Relaxed structures from a DFT study of S on P's site at the In core of the 30° Shockley partial in InP (F-43m)

They can include metastable forms and reference structures, such as a clean host or a free molecule. Learned potentials proposed many of the starting structures, and made any amorphous part.

The defect in the dipole's cell (In288P287S, charge +3), relaxed in r2SCAN:
576
Lattice="22.3452 -20.4671 0.9988 21.172 20.4671 -0.9253 0 0 16.707" pbc="T T T"
P 13.007 9.783 -0.401
P 27.512 9.783 -0.252
In 15.432 10.628 -0.28
In 29.906 10.645 -0.344
P 15.464 13.198 -0.263
In 17.969 3.835 -0.15
P 17.895 6.387 -0.225
P 25.14 6.373 -0.187
In 20.311 7.226 -0.187
In 27.532 7.237 -0.243
P 20.285 9.781 -0.209
In 22.696 10.628 -0.202
P 22.7 13.184 -0.169
In 17.893 14.035 -0.183
In 25.105 14.036 -0.201
P 22.809 2.964 -0.098
In 25.203 3.822 -0.115
P 17.962 16.598 -0.099
P 25.13 16.589 -0.122
In 20.39 17.466 -0.072
In 15.862 0.442 0.038
In 22.944 0.412 0.035
P 13.524 -0.479 0.141
In 20.703 -2.984 0.175
In 13.551 -3.032 0.292
In 27.979 -3.006 0.262
P 30.524 -7.243 0.403
P 32.972 -3.769 0.403
In 11.178 -6.561 0.481
In 32.945 -6.363 0.5
P 11.228 -4.049 0.492
P 8.74 -7.285 0.617
In 6.348 -3.008 0.735
In 35.405 -2.931 0.833
P 6.391 -0.446 0.866
In 4.058 0.466 0.983
P 42.934 -0.439 1.076
In 40.545 0.427 1.132
P 35.57 -0.358 1.205
P 4.407 2.999 1.239
In 6.861 3.828 1.303
P 6.921 6.384 1.421
In 36.011 3.936 1.494
P 35.959 6.458 1.548
P 9.974 -0.638 1.63
In 9.361 7.194 1.62
P 11.893 2.919 1.718
S 33.518 3.178 1.712
In 31.118 7.317 1.722
P 31.132 9.848 1.736
In 11.795 10.654 1.67
In 14.303 3.822 1.847
P 14.245 6.38 1.767
P 28.752 6.398 1.842
P 16.654 9.786 1.817
In 26.306 10.633 1.844
In 28.793 3.852 1.923
P 21.525 6.376 1.909
In 16.668 7.226 1.852
In 23.93 7.226 1.903
P 23.903 9.78 1.885
In 19.074 10.629 1.877
P 19.093 13.189 1.907
P 26.305 13.185 1.874
In 21.508 14.042 1.928
P 31.262 -0.454 2.026
P 19.186 2.975 1.96
P 26.421 2.964 1.977
In 21.594 3.822 1.981
P 21.566 16.601 2.013
In 23.979 17.467 1.991
P 24.167 -0.449 2.131
In 12.245 0.409 2.143
In 19.354 0.427 2.142
In 26.553 0.412 2.114
In 21.94 -16.617 2.237
P 16.954 -0.425 2.188
P 19.52 -17.484 2.28
P 22.005 -14.062 2.327
In 24.426 -13.213 2.337
In 21.994 -6.395 2.343
P 21.925 -3.841 2.269
In 17.105 -2.977 2.301
In 24.334 -3.001 2.283
In 17.215 -13.178 2.389
P 24.444 -10.655 2.371
P 17.2 -10.633 2.42
In 19.615 -9.789 2.373
In 26.866 -9.817 2.42
P 26.854 -7.255 2.391
P 19.582 -7.237 2.357
In 14.756 -6.394 2.445
P 14.711 -3.842 2.407
P 29.228 -3.848 2.376
In 31.64 -2.979 2.418
In 33.506 0.629 2.406
In 29.274 -6.415 2.471
In 9.962 -3.101 2.474
P 31.727 -10.694 2.566
In 12.376 -9.801 2.565
P 12.359 -7.259 2.607
P 34.165 -7.231 2.61
In 7.533 -6.435 2.714
In 36.596 -6.406 2.812
P 7.56 -3.887 2.773
In 7.821 0.427 2.8
P 36.656 -3.832 2.892
In 39.111 -3.017 2.996
P 2.966 -0.441 3.087
In 0.582 0.434 3.135
P 39.356 -0.461 3.206
In 36.976 0.37 3.283
P 8.134 2.925 3.376
P 37.075 2.954 3.551
In 10.593 3.718 3.746
P 10.584 6.303 3.73
In 34.786 7.295 3.669
P 32.357 6.52 3.789
In 13.001 7.203 3.837
P 13.007 9.779 3.776
In 29.919 10.67 3.838
In 32.312 4.02 3.926
In 27.542 7.249 3.937
P 27.524 9.797 3.925
In 15.431 10.627 3.895
P 15.458 13.196 3.909
P 30.023 2.949 3.978
P 15.528 2.97 3.973
In 17.953 3.818 4.032
P 17.888 6.375 3.953
P 25.15 6.379 3.99
In 20.305 7.223 3.991
P 20.285 9.781 3.968
In 22.697 10.634 3.976
P 22.714 13.193 4.008
In 17.885 14.031 3.997
In 25.123 14.053 3.976
P 22.818 2.968 4.078
In 25.211 3.827 4.06
P 17.948 16.593 4.087
P 25.188 16.614 4.054
In 20.372 17.458 4.11
P 27.736 -0.463 4.23
P 20.588 -0.437 4.221
In 15.664 0.426 4.239
In 22.978 0.418 4.215
In 30.116 0.37 4.164
P 23.128 -17.477 4.32
In 25.554 -16.615 4.332
In 18.32 -16.618 4.374
P 25.628 -14.059 4.429
In 20.806 -13.204 4.421
P 23.207 -7.246 4.438
In 18.382 -6.388 4.449
P 25.56 -3.854 4.389
P 18.32 -3.837 4.382
In 20.721 -2.988 4.354
In 27.972 -3.012 4.438
P 13.225 -0.434 4.369
P 18.389 -14.062 4.462
In 28.055 -13.217 4.5
P 28.09 -10.653 4.519
P 20.813 -10.648 4.458
In 16.01 -9.785 4.522
In 23.23 -9.803 4.456
P 15.978 -7.24 4.516
In 25.625 -6.412 4.469
In 13.478 -2.982 4.474
P 13.605 -10.642 4.617
In 30.518 -9.813 4.634
P 30.531 -7.234 4.575
P 32.988 -3.741 4.554
In 11.114 -6.349 4.668
In 32.949 -6.339 4.666
P 11.059 -3.763 4.686
P 8.734 -7.252 4.796
In 6.433 -3.001 4.903
In 35.455 -2.995 4.996
P 6.729 -0.442 4.993
In 4.284 0.425 5.129
In 33.605 0.676 5.211
P 42.888 -0.448 5.269
In 40.513 0.429 5.33
P 35.84 -0.476 5.425
P 4.441 2.979 5.404
In 6.883 3.811 5.46
P 6.931 6.374 5.583
In 35.981 3.938 5.663
P 35.993 6.469 5.735
In 9.364 7.195 5.788
In 11.793 10.656 5.842
P 11.842 2.885 5.926
P 33.596 3.123 5.9
P 14.231 6.356 5.948
In 31.134 7.309 5.908
P 31.135 9.842 5.912
In 14.274 3.792 6.035
P 28.762 6.391 6.012
In 16.656 7.214 6.027
P 16.648 9.778 5.993
In 26.305 10.628 6.02
P 19.191 2.976 6.134
In 28.807 3.84 6.058
P 21.526 6.376 6.084
In 23.931 7.225 6.076
P 23.902 9.778 6.061
In 19.07 10.623 6.053
P 19.093 13.185 6.083
P 26.298 13.178 6.057
In 21.509 14.041 6.101
P 31.493 -0.384 6.242
P 26.427 2.966 6.152
In 21.598 3.823 6.154
P 21.571 16.601 6.183
In 23.983 17.476 6.152
P 16.972 -0.434 6.286
P 24.171 -0.445 6.327
In 19.365 0.427 6.279
In 26.557 0.415 6.31
P 19.509 -17.481 6.447
In 21.929 -16.612 6.411
P 22.002 -14.057 6.503
In 24.421 -13.2 6.514
P 24.447 -10.643 6.547
P 19.586 -7.23 6.542
In 21.999 -6.391 6.524
P 14.712 -3.852 6.533
P 21.93 -3.837 6.456
P 29.262 -3.825 6.542
In 17.104 -2.984 6.457
In 24.339 -2.998 6.464
In 17.231 -13.165 6.565
P 17.211 -10.621 6.606
In 19.623 -9.781 6.553
In 26.87 -9.805 6.598
P 26.866 -7.241 6.567
In 14.761 -6.402 6.602
In 29.289 -6.396 6.642
In 31.678 -2.934 6.578
In 12.105 0.402 6.564
P 31.728 -10.695 6.739
In 12.377 -9.807 6.697
P 12.362 -7.266 6.694
P 34.162 -7.229 6.779
In 7.526 -6.449 6.907
In 9.927 -3.099 6.915
In 36.6 -6.432 7
P 7.528 -3.905 6.995
P 36.663 -3.865 7.086
In 39.105 -3.015 7.184
P 2.994 -0.428 7.184
In 7.678 0.443 7.226
In 0.601 0.435 7.268
P 39.355 -0.46 7.428
In 37.005 0.461 7.489
P 8.089 2.961 7.577
P 9.931 -0.628 7.739
P 37.126 3.008 7.725
In 34.775 7.32 7.828
In 10.56 3.738 7.942
P 10.574 6.317 7.909
P 13.006 9.782 7.95
In 32.351 3.955 7.971
P 32.367 6.484 7.974
In 12.996 7.207 8.013
In 29.91 10.641 8.018
P 15.557 2.975 8.146
P 17.894 6.389 8.129
In 27.541 7.232 8.106
P 20.284 9.782 8.145
P 27.515 9.779 8.1
In 15.434 10.62 8.076
P 15.466 13.188 8.096
P 30.016 3.004 8.162
In 17.967 3.837 8.203
In 25.208 3.824 8.231
P 25.145 6.374 8.166
In 20.31 7.227 8.166
In 22.695 10.629 8.152
P 22.699 13.184 8.186
In 17.892 14.032 8.175
In 25.104 14.036 8.154
P 25.129 16.589 8.233
In 30.189 0.46 8.278
P 22.813 2.966 8.255
P 17.963 16.596 8.266
In 20.392 17.464 8.288
P 20.545 -0.43 8.403
P 27.821 -0.446 8.392
In 15.86 0.443 8.391
In 22.947 0.415 8.395
P 23.132 -17.476 8.486
In 25.562 -16.617 8.491
In 20.705 -2.981 8.53
P 13.522 -0.479 8.494
In 18.364 -16.601 8.56
P 25.631 -14.06 8.595
P 18.405 -14.049 8.641
In 20.819 -13.194 8.602
P 20.825 -10.64 8.636
In 23.24 -9.795 8.635
P 23.22 -7.238 8.615
In 18.37 -6.38 8.627
In 25.638 -6.4 8.643
P 18.299 -3.827 8.561
P 25.584 -3.84 8.564
In 13.55 -3.032 8.646
In 28.001 -3.002 8.602
In 28.061 -13.23 8.667
P 28.09 -10.662 8.693
In 15.996 -9.775 8.698
P 15.96 -7.226 8.697
P 32.968 -3.761 8.729
P 13.581 -10.606 8.794
In 30.516 -9.82 8.809
P 30.526 -7.24 8.751
In 11.177 -6.561 8.835
In 32.944 -6.36 8.842
P 11.228 -4.049 8.846
P 8.741 -7.289 8.973
In 6.347 -3.007 9.089
In 35.419 -3.029 9.158
P 6.39 -0.446 9.223
In 4.058 0.466 9.341
P 42.947 -0.442 9.45
P 35.719 -0.459 9.525
In 40.562 0.429 9.514
P 4.404 3 9.592
In 6.859 3.828 9.656
In 35.998 3.942 9.822
P 6.92 6.384 9.774
In 33.556 0.67 9.944
P 35.985 6.47 9.893
P 9.974 -0.638 9.983
In 9.359 7.193 9.973
In 11.794 10.65 10.021
P 11.892 2.919 10.072
P 33.579 3.152 10.067
P 14.244 6.38 10.12
In 31.144 7.293 10.076
P 31.138 9.83 10.093
In 14.302 3.823 10.2
In 28.792 3.856 10.241
P 28.763 6.401 10.193
In 16.667 7.226 10.207
P 16.652 9.786 10.177
P 23.904 9.78 10.238
In 19.073 10.627 10.232
In 26.308 10.63 10.195
P 26.306 13.183 10.227
P 19.186 2.977 10.313
P 26.423 2.966 10.327
In 21.595 3.824 10.332
P 21.525 6.377 10.262
In 23.931 7.227 10.253
P 19.093 13.187 10.265
In 21.508 14.04 10.284
In 23.98 17.466 10.348
P 31.392 -0.439 10.449
P 21.567 16.599 10.372
P 16.95 -0.425 10.541
P 24.192 -0.443 10.482
In 12.244 0.409 10.497
In 19.348 0.429 10.494
In 26.584 0.417 10.458
P 19.535 -17.48 10.635
In 21.952 -16.614 10.592
P 21.935 -3.834 10.622
In 24.345 -2.995 10.634
P 22.011 -14.058 10.682
In 17.228 -13.166 10.736
In 24.431 -13.208 10.691
P 24.449 -10.649 10.725
In 19.623 -9.78 10.724
P 19.589 -7.229 10.71
P 26.863 -7.245 10.744
In 22.001 -6.388 10.695
P 29.252 -3.835 10.724
In 17.105 -2.976 10.654
P 17.21 -10.622 10.772
In 26.871 -9.81 10.773
In 14.756 -6.395 10.798
In 29.285 -6.408 10.821
P 14.711 -3.843 10.761
In 9.962 -3.101 10.828
In 31.679 -3.005 10.779
P 31.725 -10.695 10.919
In 12.377 -9.803 10.916
P 12.359 -7.261 10.96
P 34.161 -7.234 10.958
In 7.534 -6.436 11.068
P 7.56 -3.888 11.126
In 36.596 -6.425 11.174
In 7.823 0.428 11.153
P 36.649 -3.849 11.256
In 39.098 -3.018 11.352
P 2.969 -0.442 11.449
In 0.587 0.435 11.504
P 39.299 -0.452 11.571
In 36.949 0.478 11.637
P 8.134 2.926 11.728
P 37.112 3.019 11.901
In 34.785 7.287 12.002
In 10.593 3.719 12.099
P 10.584 6.304 12.084
P 13.006 9.78 12.129
In 32.325 3.949 12.171
P 32.369 6.472 12.155
In 13.001 7.203 12.191
In 29.923 10.665 12.187
P 15.528 2.97 12.326
P 29.995 3.001 12.345
P 17.888 6.375 12.307
P 25.15 6.381 12.342
In 20.305 7.222 12.344
In 27.543 7.249 12.282
P 20.287 9.78 12.322
P 27.525 9.797 12.277
In 15.429 10.629 12.255
In 22.698 10.632 12.329
P 15.454 13.201 12.277
In 25.125 14.051 12.329
P 22.819 2.97 12.428
In 17.953 3.818 12.385
In 25.211 3.831 12.407
P 22.716 13.191 12.361
In 17.883 14.034 12.352
P 17.941 16.598 12.442
P 25.191 16.612 12.408
In 30.134 0.465 12.507
In 20.369 17.459 12.465
P 27.783 -0.457 12.573
P 20.586 -0.437 12.568
In 15.662 0.426 12.592
In 22.975 0.42 12.554
P 23.13 -17.476 12.681
In 18.363 -16.598 12.733
In 25.556 -16.615 12.689
P 18.321 -3.837 12.735
P 25.574 -3.845 12.741
In 20.722 -2.988 12.704
P 13.223 -0.434 12.722
P 25.627 -14.059 12.784
P 18.399 -14.046 12.815
In 20.816 -13.194 12.775
P 20.819 -10.639 12.812
In 23.236 -9.796 12.809
P 23.213 -7.239 12.791
In 18.382 -6.388 12.801
In 25.632 -6.406 12.821
In 13.477 -2.983 12.827
In 27.99 -3.012 12.788
In 28.054 -13.218 12.854
P 28.087 -10.655 12.873
In 16.008 -9.787 12.872
P 15.978 -7.242 12.869
P 30.524 -7.24 12.931
P 32.971 -3.773 12.927
P 13.604 -10.649 12.968
In 30.515 -9.819 12.988
In 11.114 -6.35 13.021
In 32.946 -6.372 13.025
P 11.059 -3.764 13.039
P 8.735 -7.256 13.149
In 6.436 -3.001 13.256
In 35.42 -3.021 13.345
P 6.734 -0.442 13.347
In 4.292 0.425 13.484
P 42.861 -0.445 13.624
P 35.695 -0.445 13.704
In 40.481 0.434 13.687
P 4.444 2.979 13.76
In 6.885 3.811 13.814
P 6.932 6.374 13.937
In 35.994 3.946 14.013
P 35.983 6.471 14.084
In 9.365 7.194 14.142
In 33.535 0.655 14.244
In 31.137 7.3 14.246
In 11.795 10.652 14.199
P 11.843 2.885 14.279
P 33.578 3.144 14.264
P 14.231 6.357 14.302
P 16.649 9.778 14.349
P 31.136 9.834 14.263
In 14.275 3.792 14.389
In 28.783 3.861 14.435
P 21.526 6.375 14.437
P 28.757 6.405 14.369
In 16.656 7.214 14.382
In 23.93 7.225 14.429
P 23.902 9.777 14.414
In 19.07 10.623 14.406
In 26.304 10.627 14.372
P 19.094 13.185 14.434
P 26.299 13.177 14.41
P 19.192 2.975 14.486
P 26.416 2.967 14.506
In 21.598 3.822 14.506
In 21.511 14.04 14.453
P 21.573 16.6 14.533
In 23.985 17.476 14.503
P 31.359 -0.458 14.626
P 16.971 -0.435 14.638
In 19.364 0.426 14.629
In 26.54 0.415 14.637
P 24.159 -0.448 14.663
P 19.512 -17.48 14.815
In 21.934 -16.612 14.773
P 21.928 -3.838 14.807
In 17.104 -2.985 14.809
In 24.337 -3 14.814
P 22 -14.057 14.86
In 17.229 -13.166 14.917
In 24.42 -13.202 14.87
P 24.444 -10.645 14.901
In 19.621 -9.782 14.906
P 19.584 -7.231 14.895
P 26.858 -7.247 14.923
In 21.997 -6.393 14.876
P 14.711 -3.853 14.886
P 29.241 -3.84 14.908
In 12.106 0.402 14.918
P 17.207 -10.623 14.958
In 12.377 -9.81 15.047
In 26.867 -9.81 14.954
P 12.361 -7.269 15.047
In 14.761 -6.404 14.955
In 29.28 -6.413 15.003
In 31.669 -3.02 14.975
P 31.728 -10.695 15.094
P 34.161 -7.233 15.142
In 7.527 -6.449 15.257
P 7.529 -3.905 15.348
In 9.928 -3.1 15.268
In 36.59 -6.404 15.359
P 36.632 -3.826 15.456
In 39.087 -3.014 15.535
P 2.993 -0.429 15.533
In 0.599 0.435 15.613
In 7.682 0.444 15.579
P 39.271 -0.449 15.765
In 36.904 0.452 15.873
P 8.091 2.962 15.931
P 9.933 -0.629 16.094
P 37.093 3.002 16.084
In 34.777 7.322 16.18
In 10.562 3.739 16.296
In 32.292 3.993 16.308
P 10.576 6.318 16.263
P 32.362 6.503 16.337
In 12.997 7.207 16.368
P 15.558 2.974 16.499
P 29.996 2.996 16.529
P 27.741 -0.456 16.732
In 30.094 0.449 16.667
P 23.135 -17.478 16.845
In 25.564 -16.618 16.846
P 20.542 -0.433 16.753
In 18.348 -16.603 16.919
P 25.63 -14.062 16.949
P 18.297 -3.829 16.914
P 25.567 -3.849 16.918
P 18.392 -14.052 16.997
In 20.81 -13.199 16.957
In 28.062 -13.231 17.021
P 28.089 -10.665 17.048
P 20.817 -10.645 16.99
In 23.234 -9.801 16.989
P 23.211 -7.245 16.969
In 18.368 -6.383 16.981
In 25.628 -6.408 17
P 13.578 -10.606 17.148
In 15.995 -9.776 17.052
P 15.958 -7.228 17.05
In 30.515 -9.823 17.164
